(010)-oriented LaN2 surface (C2/c), 8.2 Å film by HSE06 (remark: doubtful: it includes the strain energy of another functional's geometry) → surface formation energy 0.8 J/m2